DFT results

(100) LiF, reaction Li* + F* + HCOOH(g) → Li vacancy + Li(HCOO)(g) + HF(g) at a top Li atom (originally bonded to 5 F), 1.18 nm² supercell | ωB97M-V//r2SCAN+rVV10 (remark: r2SCAN+rVV10 missed its lab check on which materials etch) | energy change of the overall reaction per etched atom: 3.65 eV
cyclo[C(CHCH2)CH(O)CHCHCHCH]* → cyclo[C(CHCH)CH(O)CHCHCHCH]* + H* on Ru(10-15) | optB88-vdW//rev-vdW-DF2 (remark: the same calculation in rev-vdW-DF2 missed its lab check) | activation energy from the adsorbed reactant: 0.91 eV
reactant complex (RC) for HfI4 + Si(NH2)(OSiH3)3 → Hf(NH2)I3 + SiI(OSiH3)3 in the gas phase, singlet; second reactant: a molecular model of an amino group on oxide; surface modeled: silicon oxynitride | PBE0-D3(BJ)//ωB97X-D3(BJ) (remark: not checked against measurements) | relative enthalpy ΔH at 298 K (isolated reactants taken as zero): -119.5 kJ mol⁻¹
amorphous In-Ga-Zn oxide (In:Ga:Zn = 4:2:3), O atom (neighbours Ga at 1.80 Å (which has 4 O), In at 2.04 Å (5 O), In at 2.29 Å (6 O); 2.56 Å from the defect) at an O vacancy holding one H (charge -1; as H on metal; the missing O was bonded to 3 In; nearest metals In at 1.7 Å, In at 2.1 Å, In at 2.3 Å, Ga at 3.0 Å and Zn at 3.1 Å) | LAK ΔSCF on r2SCAN geometries (remark: not checked against measurements; a learned potential made the glass; it may ionize in a larger cell; metals trap two of the electrons, and in HSE06 such forms are almost never as stable as charge +1; without the cell's charged background, about 0.2 eV higher per unit of positive charge) | XPS chemical shift ΔE_b of the O 1s level relative to its mean in the defect-free film: -0.25 eV